[DFT (PBEsol)] zircon-type VNdO4 (remark: 4f levels left out): calculated minimum direct band gap = 2.97 eV; vs expt.: optical gap 3.72 eV (zircon, single crystal, 298 K, UV-vis absorption)